DFT results

HfZrO4 (Cmmm), +0.5% biaxial strain in the (001) plane | DFT (PBEsol) (remark: doubtful) | average electron effective mass 0.86 mₑ
ScGa2Y3N6 (Cm) | DFT (PBEsol) | average electron effective mass 0.29 mₑ
SnZnS2, sheet, at the lattice parameters of SnZnSe2 | r2SCAN meta-GGA | average electron effective mass 0.20 mₑ
InScO3 (Cm, #8), at the lattice parameters of InGaO3 | DFT (PBEsol) | average electron effective mass 0.36 mₑ